Simulation summary

Calculations on AuRh5Se8 [F-43m] with HSE06 hybrid DFT yield a calculated energy band gap of 0.00 eV. Calculations on LaScNi4 [F-43m] with r2SCAN meta-GGA yield a reflectance at a wavelength of 450 nm of 57 %, a reflectance at a wavelength of 550 nm of 62 %, a reflectance at a wavelength of 633 nm of 64 % and a reflectance at a wavelength of 650 nm of 63 %. With r2SCAN meta-GGA, we obtain for Ti3Ir2Au [P4/mmm] a ⟨ε2^inter⟩ (800–2500 nm) of 37. Calculations on Mg3BN3 [P6_3/m] with r2SCAN meta-GGA yield a C11 of 295 GPa, a C12 of 59.6 GPa, a C13 of 95.9 GPa, a C33 of 193 GPa and a C44 of 100 GPa. With r2SCAN meta-GGA, we obtain for SrAg2Al5 [Immm] a distance between the nearest silver and aluminum atoms of 2.54 angstrom and a distance between the nearest strontium and silver atoms of 3.28 angstrom. Calculations on SrY5In6 [Immm] with r2SCAN meta-GGA yield an orbital-resolved DOS at EF for Sr 4d (eV⁻¹ per Sr atom) of 0.30, an orbital-resolved DOS at EF for Y 4d (eV⁻¹ per Y atom) of 0.70, an orbital-resolved DOS at EF for In 5s (eV⁻¹ per In atom) of 0.047 and an orbital-resolved DOS at EF for In 5p (eV⁻¹ per In atom) of 0.23. Calculations on ordered Mg0.5Cd0.5Ag [Fm-3m] with r2SCAN meta-GGA yield a C11 of 90.5 GPa, a C12 of 76.4 GPa and a C44 of 54.8 GPa. Calculations on C26H18Cl6FeN10S2 [P-1] with r²SCAN+rVV10 yield a formation enthalpy of -0.01 eV per atom. Calculations on AcAuGa6 [P4/mmm] with r2SCAN meta-GGA yield a formation enthalpy of -0.47 eV per atom. With r2SCAN meta-GGA, we obtain for C40 VSi2 [P6_422] a density of states at the Fermi energy of 0.52 per eV per atom. Calculations on CmCu2P2 [P-3m1] with r2SCAN meta-GGA yield a Cm local moment mCm of 6.66 μ_B, a site-resolved magnetic moment (Cu) of -0.05 μ_B and a site-resolved magnetic moment (P) of -0.08 μ_B. Calculations on NaMo6Br13 [P-1] with r²SCAN+U+rVV10 shifted to the HSE06 gap yield a zero-frequency electronic refractive index of 2.46, an electronic contribution to the dielectric constant of 6.06, a n(589 nm) of 2.67, an optical birefringence (λ → ∞) of 0.041, a birefringence Δn at 589 nm of 0.062 and a V-number of 8.1. Calculations on AuRhS2 [P2/c] with r2SCAN meta-GGA yield an electron effective mass me* at 19° from a of 0.26 m₀, an electron effective mass at 19° from c* of 0.40 m₀ and an electron m* (∥ b) of 0.44 m₀. With r2SCAN meta-GGA, we obtain for RbCoNp2S4 [Cmcm] a mean atoms-in-molecules (AIM) charge on Rb of 0.81 e, a mean atoms-in-molecules (AIM) charge on Co of 0.60 e, a mean atoms-in-molecules (AIM) charge on Np of 1.82 e and a mean atoms-in-molecules (AIM) charge on S of -1.26 e. Calculations on the 121Sb Mössbauer spectrum of MnOsSb2O6 [P21/c] with r2SCAN meta-GGA yield an isomeric shift of Sb referred to InSb of -7.01 mm/s, an antimony nuclear quadrupole coupling e²Qq of 10.67 mm/s, an EFG Vzz (Sb) of -24.3 ×10²¹ V/m² and an asymmetry parameter of the electric field gradient at Sb of 0.50. With r²SCAN+rVV10, we obtain for La4BiAs2 [Cmcm] a logarithmic volume derivative of the magnetic moment of 1.83 and a K of 57.2 GPa. With r2SCAN meta-GGA, we obtain for Ba6MgIn2 [C2/m] a magnetic moment of 0.21 Bohr magnetons per atom. With r²SCAN with spin–orbit coupling, we obtain for KIF6 [R-3] a valence-band spin splitting Δv of 0.00 meV, a linear spin-splitting coefficient for holes of 0.00 eV Å, a magnitude of the conduction-band spin splitting of 0.00 meV and a SOC-induced spin-splitting parameter α (conduction band) of 0.00 eV Å. With r²SCAN+rVV10, we obtain for MgSnF4 [C2] a mean Mg Bader volume of 4.5 Å3, a mean Sn Bader volume of 21.2 Å3 and a mean F Bader volume of 14.1 Å3. With r2SCAN meta-GGA, we obtain for HfZrTiIr [Imm2] a rigidity modulus of 61.9 GPa, an elastic modulus of 162 GPa, a negative ratio of transverse to axial strain of 0.31, a density of 11.5 g/cm^3, a K of 141 GPa and a universal anisotropy factor AU of 0.32. Calculations on Ti4BiSb [Cmmm] with r2SCAN meta-GGA yield a formation enthalpy of -0.33 eV per atom. Calculations on Li2Fe(AsO4)(CO3) [P21/m] with HSE06 hybrid DFT yield a largest absolute integrated magnetization in any Fe atomic sphere of 4.00 μ_B and a largest absolute integrated magnetization in any O atomic sphere of 0.10 μ_B. With r²SCAN+U, we obtain for CoMn4O8 [C2/m] a distance between the nearest manganese and oxygen atoms of 1.90 angstrom and a distance between the nearest cobalt and oxygen atoms of 1.92 angstrom. With r2SCAN meta-GGA, we obtain for Y2MgZr3N6 [C2/m] a rigidity modulus of 150 GPa, an elastic modulus of 363 GPa, a negative ratio of transverse to axial strain of 0.21, a density of 6.11 g/cm^3, a K of 208 GPa and a universal anisotropy factor AU of 0.01.